Computed values

Crystal; Functional; Remark; log10 of the forward rate constant in s⁻¹ at 200 °C, per site at unit coverages; log10 of the forward rate constant in s⁻¹ at 300 °C, per site at unit coverages; log10 of the forward rate constant in s⁻¹ at 400 °C, per site at unit coverages; log10(k_rev/s⁻¹) at 300 °C, per site at unit coverages
CCHCHCHCHC* + O* -> CCHCHCCHC* + OH* on Ru (10-11); harmonic transition-state theory on r2SCAN+rVV10//rev-vdW-DF2; the same calculation in rev-vdW-DF2 missed its lab check on barriers; -1.3; 1.3; 3.1; 1.7